Computed values

1. ordered GeS$_{0.25}$Se$_{0.75}$ (No. 6), (001) in-plane biaxial strain of +0.5%: rev-vdW-DF2 (remark: doubtful) reciprocal of the direction-averaged inverse hole effective mass 0.510 m_0
2. ordered AlSb$_{0.75}$P$_{0.25}$ (No. 215): MACE-MPA-0 (machine-learned potential) E$_{f}$ -0.2 eV per atom